We ran r2SCAN-D4//ωB97X-D3(BJ) on dissociative electron ionisation of an isolated MgI(OH) molecule into MgI⁺, neutral OH and 2 outgoing electrons (remark: not checked against measurements) and found that its Eth (thermochemical, 0 K) is 11.94 eV. When a single Mo adatom on two layers of pseudomorphic Rh on Ru(0001) is calculated with r2SCAN+rVV10 (remark: not checked against measurements; the slab's magnetism may be an artefact; the added element's arrangement is assumed), the hopping barrier along the easiest diffusion direction is 0.505 eV. We ran r2SCAN+rVV10 on P21/c ZrO₂ with 18.8% of the cations replaced by Cr, charge-balanced by O vacancies at 4.69% site concentration (zero external stress, random alloy modelled by one Zr₂₆Cr₆O₆₁ SQS) (remark: not checked against measurements) and found that its ε∞ (mean) is 5.00. When Ir(EtCp)(cod) adsorbed on Ir(211) (cod: 1,5-cyclooctadiene) is calculated with rev-vdW-DF2, the zero-point energy change on adsorption (ΔZPE) is -0.12 eV, the net QTAIM charge on the adsorbate is -0.16 e, the work function change upon adsorption at one adsorbate per 1.82 nm² is -1.15 eV and the highest harmonic vibrational frequency of the adsorbate is 3020 1/cm. When Rh5Si3 (space group Pbam) is calculated with r2SCAN+rVV10//rev-vdW-DF2, the enthalpy of formation at 298 K (harmonic approximation) is -0.780 eV atom⁻¹. We ran r2SCAN ΔSCF on an In atom (neighbours O at 2.06, 2.08, 2.12, 2.54 and 2.54 Å; H at 1.74 Å; nearest metal Zn at 3.03 Å; 1.74 Å from the defect) at interstitial H (charge -1; as H on metal; nearest metals In at 1.7 Å, In at 2.0 Å, Ga at 2.6 Å, Ga at 2.7 Å and Ga at 3.5 Å) in amorphous In-Ga-Zn-O (In:Ga:Zn = 3:2:1) (remark: not checked against measurements; a learned potential made the glass; usually not the lowest form at this charge; without the cell's charged background, about 0.2 eV higher per unit of positive charge) and found that its indium 3d core-level binding energy minus its mean value in the film without defects is -0.43 eV. When the Hᵢ-Oᵢ complex in cubic indium oxide (charge -1, C3 symmetry, local vibrational mode: the 4th highest of 5, mostly of atoms other than the defect's H and O) is calculated with r2SCAN, the mode kinetic energy fraction on O at 2.42 Å from the defect's O is 0.30, the fractional contribution to the mode kinetic energy from the greater contributor of 2 oxygen atoms 2.43 Å from the defect's oxygen is 0.27 and the fraction of the mode's kinetic energy on an O atom 2.43 Å from the defect O (smaller fraction of 2 such atoms) is 0.26. When SiCl2OC(CH3)(CHC(CH3)(O)) adsorbed on Ru/Si-terminated CsCl-type RuSi(110) is calculated with rev-vdW-DF2, the net QTAIM charge on the adsorbate is -0.31 e, the work function change upon adsorption at one adsorbate per 1.7 nm² is -0.55 eV and the highest harmonic vibrational frequency of the adsorbate is 3061 1/cm. When an In atom (bonded to 6 O at 2.10 to 2.25 Å) in amorphous In-Ga-Zn-O (In:Ga:Zn = 3:1:2) (pristine, quenched model 1) is calculated with LAK on r2SCAN geometries (remark: such values missed their lab check, which had only other elements; a learned potential made the glass; the sign means little, as η is near 1), the C_Q(¹¹⁵In) is 145 MHz. We ran r2SCAN+rVV10 on tetragonal P42/nmc HfO₂ with Nb substituting 12.5% of the cation sites and N substituting 6.25% of the anion sites (zero external stress, random alloy modelled by one Hf₂₈Nb₄O₆₀N₄ SQS) (remark: the tetragonal cell is distorted, and is tetragonal only on average) and found that its effective coordination of N atoms is 2.6 and its mean bond length of nitrogen atoms is 2.016 Å. We ran rev-vdW-DF2 on the reaction CH2C(O)CHCCH* → CH2CCHCCH* + O* on Mo(110) (remark: this method missed its lab check) and found that its transition-state energy relative to the adsorbed reactant is 0.74 eV. When a surface Hf atom (bonded to 6 O; 1.2 Å below the surface's top heavy atom; one of 4 alike) of hydroxylated (001) surface of monoclinic HfO₂ with 7.6 bridging OH groups per nm² is calculated with PBEsol ΔSCF on r2SCAN+rVV10 geometries (remark: its lab check passed, but had no case like this; less sure for a transition metal in a compound), the Hf 4f7/2 binding energy shift relative to the substrate peak is 0.02 eV.